Simulation summary

- molybdenum(VI) oxide (MoO3), 2D sheet: HSE06 hybrid DFT ionization energy 9.55 eV
- Ga3AlN4 (P-43m), +1.6% biaxial strain in the (001) plane: GFN1-xTB (tight binding) ΔE vs. the undeformed cell 2.946 meV/atom, ⟨σ∥⟩ (tension positive) 2.285 GPa
- ordered SnS0.4Se1.6 (P-3m1, #164): DFT-LDA (remark: doubtful: it includes the strain energy of another functional's geometry) heat of formation -0.36 eV atom⁻¹
- Sr4Nb2O9 (P-3m1): r2SCAN meta-GGA calculated VBM–CBM gap 3.51 eV
- Ge3SiO8 (P2), +1% biaxial strain in the (001) plane: r2SCAN meta-GGA ΔE vs. the undeformed cell 2.572 meV/atom, ⟨σ∥⟩ (tension positive) 5.002 GPa
- HfSe2, sheet, +0.8% biaxial strain in its plane: PBE+SOC calculated min. direct gap 1.215 eV
- FePdNi2 (P4/mmm): LDA (VWN) density of electronic states g(E) within roughly 0.2 eV on either side of the Fermi level 0.839 states/eV per atom, spin polarization around the Fermi energy -63.33 %, largest on-site spin moment 2.964 μB
- Si3H (P-3m1, #164), +2% equibiaxial strain in (0001): rev-vdW-DF2 lattice constant a 3.930 Å, lattice parameter c 11.12 Å, mass density 1.903 g/cm³, ⟨dNN⟩ 1.943 Å, shortest bond length from Si to its first coordination sphere 1.505 Å, longest Si–neighbour distance in the first coordination sphere 2.398 Å